## Ba4TiBi4 in P-43n
r2SCAN+rVV10 results
bulk modulus: 32 GPa

## Na2Hf3N4 in R-3m
GGA-PBEsol results
bulk modulus: 91 GPa

## Y2RuPd in P4/mmm
r²SCAN results
bulk modulus: 107 GPa

## Rb5Ba4Ta4O16 in Cmmm
r2SCAN+rVV10 results
bulk modulus: 38 GPa